magnesium peroxide (space group Pa-3, no. 205), Mg-site Ru (Ru(Mg)), 1/8 substitution; DFT-r2SCAN; net spin moment of the cell 2 μB; largest spin moment on one atom 0.912 μB
Cu2SiS3 (space group Cmc2_1, no. 36), Cu-site Pd (Pd(Cu)), 1/12 substitution; WC; net spin moment of the cell 0.979 μB; largest spin moment on one atom 0.347 μB
NaPd3Ge2 (space group Imma), Cd substituting for Pd (site 2 of 2), 1 in 18; DFT-HSE06; density of states within about 0.4 eV of the Fermi level 0.190 states/eV per atom
Mg3RhCu2In3, (10-10) film, about 13 Å thick (on the ordered crystal's own axes), with Cd for the outermost In; AM05; work function 3.64 eV
RbCaVI4Cl2 (space group C2, no. 5); mBEEF; largest spin moment on one atom 2.035 μB
Ti7Al6 (space group R-3m, no. 166), neutral Ti vacancy (V(Ti)) (15-fold site), Al-rich environment, 52 atoms per supercell; SevenNet-0 (machine-learned potential); formation energy 1.64 eV
TiRuFeGe (space group F-43m, no. 216), neutral Ti vacancy (V(Ti)), 32-atom host supercell; PBEsol+DMFT; largest lasting moment of a d shell in the paramagnet 0.872 μB; largest instantaneous moment of a d shell 1.888 μB
AuAsTe (space group P-1, no. 2), neutral As self-interstitial (As(i)), 30-atom host supercell, chemical potentials taken from the elemental phases; BEEF-vdW (remark: doubtful: it includes the strain energy of another functional's geometry); formation energy 1.66 eV
gold (space group R-3m, no. 166); DFT-PBEsol; density of states within about 0.2 eV of the Fermi level 0.291 states/eV per atom; mean Fermi velocity 12.68 10⁵ m/s
Ti5Ta3C4 (space group Cm, no. 8), neutral C vacancy (V(C)) (next to 1 Ta and 5 Ti), 24-atom host supercell; DFT-r2SCAN; density of states within about 0.4 eV of the Fermi level 0.684 states/eV per atom
ZnInSn (space group F-43m); DFT-PBEsol; volume 23.7 Å³ per atom
Pt7Cu (space group Fm-3m, no. 225), Pt-site Sb (Sb(Pt)) (next to 2 Cu and 10 Pt), 1/28 substitution; DFT-PBEsol (remark: doubtful); substitution energy -0.51 eV
Mg2Cu3Zn (space group P6_3/mmc, no. 194), neutral Mg on the Zn site (Mg(Zn)), 36-atom host supercell, chemical potentials taken from the elemental phases; DFT-PBEsol; formation energy 0.60 eV
ScAgSnS3 (space group Cmcm, no. 63), (0 1 0) surface plane, slab thickness = 20.5 Å; DFT-HSE06; calculated band gap 1.41 eV
silver tetracyanoborate (space group P-43m), substitutional copper on the boron site, 1 of 4 replaced; EV93 (remark: doubtful); calculated widest gap near the Fermi level 1.996 eV
La3Au8Al3 (space group P-1), neutral Au vacancy (site 3 of 4), 28-atom cell, from the pure elements; DFT-HSE06 (remark: doubtful: it includes the strain energy of another functional's geometry); formation energy 1.68 eV
In7AlAs5Sb3 (space group Pm, no. 6), As-site Te (Te(As)) (site 1 of 5), 1/10 substitution; DFT-r2SCAN; calculated gap between filled and empty levels 0.000 eV
HfTiSnS6 (space group Cm, no. 8), 2D sheet, 1-layer-thick film; DFT (LDA); hole mass (harmonic mean over directions) 0.336 m_e
MnFe3Ni (space group I4mm), (110) surface, 7.9 Å film; DFT-PBEsol; work function 4.90 eV
Ag4Cu3 (space group I4mm, no. 107), (1 0 0) surface plane, slab thickness = 4.2 Å; r2SCAN+SOC; density of states within about 0.2 eV of the Fermi level 0.276 states/eV per atom
YAlO2S (space group P4mm, no. 99), neutral O vacancy (V(O)), 40-atom host supercell, chemical potentials taken from the elemental phases; MACE-MPA-0 (machine-learned potential); formation energy 5.97 eV
ScPdCuSn (space group F-43m), neutral Pd-on-Cu antisite, 32-atom cell; DFT-r2SCAN; mean outward shift of the defect site's first shell of neighbours 0.020 Å; largest shift of a host atom 0.032 Å
La3Al2I2 (space group P-1, no. 2), neutral Al vacancy (V(Al)) (9-fold site), 28-atom host supercell; DFT-HSE06; density of states within about 0.4 eV of the Fermi level 0.566 states/eV per atom
SrCd2Ge2 (space group I4/mmm, no. 139), (1 0 0) surface plane, slab thickness = 8.9 Å; HISS (remark: doubtful: it includes the strain energy of another functional's geometry); surface energy 0.71 J/m²
La2NiCuGe2 (space group P-6m2, no. 187), (11-20) surface plane, slab thickness = 4.2 Å; HISS+SOC (remark: doubtful: it includes the strain energy of another functional's geometry); surface energy 1.26 J/m²
B8 aluminum arsenide, As-site O (O(As)), 1/18 substitution; DFT-r2SCAN (remark: doubtful: a label or description may not fit the structure that was computed); mean distance from the doped site to its 6 nearest neighbours 2.521 Å
Sc3Ir2Cu (space group P4/mmm), (110) surface, 4.4 Å film; HSE03+SOC (remark: doubtful: it includes the strain energy of another functional's geometry); surface energy 1.56 J/m²
CrAuSe4 (space group P2/m, no. 10), Cr-site Ta (Ta(Cr)), 1/4 substitution; r2SCAN+rVV10 (remark: doubtful: it includes the strain energy of another functional's geometry); substitution energy 0.52 eV
V2OF4 (space group P-1, no. 2), neutral O self-interstitial (O(i)), 28-atom host supercell; r2SCAN0; calculated widest gap near the Fermi level 3.151 eV; calculated gap between filled and empty levels 3.151 eV; net spin moment of the cell 14 μB; largest spin moment on one atom 1.668 μB
AlB2-type thorium disilicide, neutral Si self-interstitial (Si(i)), 24-atom host supercell; r2SCAN+SOC; density of states within about 0.4 eV of the Fermi level 0.550 states/eV per atom
Hf2Mo2C3 (space group C2/m, no. 12), (0 0 1) surface plane, slab thickness = 10.4 Å; DFT-r2SCAN; work function 3.97 eV
HfPd4Al3 (space group R-3m, no. 166), (11-20) surface plane, slab thickness = 8.8 Å; DFT-PBEsol (remark: doubtful); density of states within about 0.2 eV of the Fermi level 0.488 states/eV per atom